Ti₅Si₃(101̄0) deposited on Zn₂SnO₄(100) [spinel (110)] / r2SCAN+rVV10 (remark: this method failed a lab check: work of separation) / work of separation W_sep: 3.70 J/m^2